* amorphous SiO2 with 4.1 OH per nm², reaction O-H* + Ru(tmm)(CO)3 → O-Ru(CO)3(tmm·H)* (Ru(tmm)(CO)3 = tricarbonyl(trimethylenemethane)ruthenium) at a full inhibitor layer of butylphosphonic acid (bound by BuPO3H2 + OH* → PC4H10O3* + H2O; 3.4 per nm²), less one molecule per cell,, 1.45 nm² cell, gas at 10 Pa: transition-state theory on optB88-vdW//r²SCAN+rVV10 (remark: not checked against measurements; one patch of a glass that a learned potential made; the slab has a lower form; with estimated vibrations) log10[k(250 °C)/s⁻¹] for the adsorbed precursor state reacting -3.3